Computed values

Compound  Symmetry  System  Method  Result
NiO8Re2  #164  +2% biaxial strain in the (0001) plane  DFT (PBEsol)  largest on-site spin moment 1.623 Bohr magnetons
Co2In3Ni  #123  -  DFT (PBEsol)  density ρ 9.806 g cm⁻³; mean nearest-neighbour (NN) spacing 2.668 Å; cell length a 3.098 Å; c 9.193 Å; mean bond length between the In site and its 8 nearest neighbours 2.673 Å
C2GeSi5  #38  at 4.5 GPa  HSE06 hybrid DFT  lowest optical phonon frequency at Γ (imaginary shown as negative) 77.27 cm-1
NiAs-type CoSb  P63/mmc  -  PET-OMAD-S (machine-learned potential)  c44 96.22 GPa; Voigt-Reuss-Hill Poisson ratio ν_VRH 0.283; vL (polycrystal) 4.976 km s⁻¹; polycrystalline shear wave velocity 2.737 km s⁻¹; Debye temperature from elastic wave velocities 358.5 K